compound	symmetry	method	atomic volume [Å^3/atom]
tantalum phosphide (TaP)	#109	PET-OMAD-S (machine-learned potential)	15.4
HgMgOS5Si2	#1	PBEsol	17.3